First-principles data

| Formula | Symmetry | Case | Method | Remark | Result |
|---|---|---|---|---|---|
| TiSi (100) surface | Pnma, orthorhombic | outer planes as cut: Ti/Si/Si/Ti at depths of 0.0/0.9/1.4/2.3 Å, axes: 6.5 × 3.6 × 5.0 Å | r2SCAN+rVV10//rev-vdW-DF2 | not checked against measurements | specific surface energy 2.7 J/m² |
| wurtzite AlN with Hf on 6.25% of the cation sites and compensating vacancies on 2.08% of the cation sites | - | (0001) film at 0% biaxial strain, one quasi-random Al44Hf3N48 cell | r2SCAN | not checked against measurements | a-axis lattice constant 3.142 Å; c 5.003 Å |
| two-atom system of uncharged Mn and Xe in free space | - | lowest-energy state found, separate α and β spatial orbitals | scalar-relativistic LDA | unlike r2SCAN's | twice the total spin projection (2S_z) at 1.8 Å 3 |
| gaseous CH3CH(CH3)NCCHNC(CH3)CH3 | - | 10 Pa in 100 Pa of N2 | unimolecular rate theory on ωB97M-V//PBE0-D3(BJ) | this method missed its lab check on main-group rates; faster routes may be missing | upper bound on the total one-step unimolecular decomposition rate constant, as log10(k/s⁻¹), at 100 °C -5.2; upper bound on the total one-step unimolecular decomposition rate constant, as log10(k/s⁻¹), at 200 °C 0.3; upper bound on the total one-step unimolecular decomposition rate constant, as log10(k/s⁻¹), at 300 °C 3.7; upper bound on the total one-step unimolecular decomposition rate constant, as log10(k/s⁻¹), at 400 °C 5.6; temperature at which the maximum estimate of the total one-step unimolecular dissociation rate reaches 0.01 s⁻¹ 155 °C |
| V_O defect in amorphous In-Ga-Zn oxide, In/Ga/Zn = 4/1/1 | - | realization no. 4 of the 174-atom cell | DD-PBE0 | a learned potential made the glass; not checked against measurements; corrected for the glass's own relaxation | E_CBM − ε(+2/0), each charge state in its own ground-state site -0.46 eV |
| InGaZnO4 (amorphous, low density, 5.24 g/cm³) | - | O atom (of a hydroxyl; neighbours Ga at 1.93 Å (which has 3 O), In at 2.09 Å (5 O), In at 2.62 Å (6 O); H at 1.012 Å; 1.01 Å from the defect) at interstitial H (charge -1; as a hydroxyl; nearest metals Ga at 2.5 Å, In at 2.6 Å, In at 2.8 Å, In at 2.8 Å and In at 3.1 Å) | HSE06 on r2SCAN geometries | such values missed their lab check; a learned potential made the glass; metals trap two of the electrons, and in HSE06 such forms are almost never as stable as charge +1 | ¹⁷O quadrupolar coupling constant C_Q 5.28 MHz; η_Q 0.61 |
| two-atom system of uncharged As and Sb in free space | - | lowest-lying electronic state obtained | scalar-relativistic r2SCAN | - | HOMO energy at 2.2 Å -6.53 eV |
| H-terminated Si0.5Ge0.5(100)-(2×1) (one H per dimer atom) | - | reaction Ru(tmm)(CO)3 → Ru(tmm)(CO)2* + CO (Ru(tmm)(CO)3 = tricarbonyl(trimethylenemethane)ruthenium), 1.22 nm² supercell, gas pressure 10 Pa | transition-state theory on optB88-vdW//r2SCAN+rVV10 | r2SCAN+rVV10 missed its lab check on sticking probabilities; one random arrangement of the alloy; with estimated vibrations | log10(r_net / s⁻¹) per site at 150 °C, competing reactions neglected -16.0; log10(r_net / s⁻¹) per site at 250 °C, competing reactions neglected -13.1; log10(r_net / s⁻¹) per site at 350 °C, competing reactions neglected -11.1; log10(r_net / s⁻¹) per site at 450 °C, competing reactions neglected -9.6 |